DFT results

With r2SCAN+rVV10, we obtain for a surface O atom (bonded to Zn and Ga, and to Si of the adsorbate; 0.5 Å below the adsorbate-free surface's top heavy atom) beside intact adsorbed SiH2(NEt2)2 on a-InGaZnO4 (6.9 OH/nm²) (coverage 0.43 per nm²) (remark: one small patch, and a learned potential made the glass; the surface is metastable, as it has a lower form; at best metastable, as a reacted form is lower; a bond of the surface opens) a r(O-Zn) of 1.92 Å, a r(O-Ga) of 1.94 Å and an O–Si bond length to the adsorbate of 1.71 Å.
Calculations on a surface O atom (bonded to Zn, and to Sn of the adsorbate; 0.6 Å above the adsorbate-free surface's top heavy atom) beside the adsorbed product of the step O-SnCl3* + H2O → O-SnCl2(OH)* + HCl (earlier: SnCl4 binds at O-H and loses Cl as HCl) on hydroxylated wurtzite ZnO(0001), with 5.6 bridging OH per nm² (coverage 0.92 per nm²) with r2SCAN+rVV10 (remark: the slab has an unscreened polarization field; the product may have lower forms) yield a r(O-Zn) of 1.91 Å and an O–Sn bond length to the adsorbate of 1.90 Å.